Simulation summary

reaction Ru(EtCp)(dmpd)* → Ru(dmpd)* + (EtCp)* on Ru(0001) precovered with 7.5 O per nm², 1.59 nm² cell, dmpd: 2,4-dimethylpentadienyl / rev-vdW-DF2 (remark: DFT didn't follow the whole path) / length of the breaking Ru-C bond in the transition state: 2.08 angstrom / ν_imag of the transition state (magnitude, slab frozen): 46 cm-1 / q_ads(TS), net Bader charge: 0.52 e / ZPE correction to the forward barrier: -0.07 eV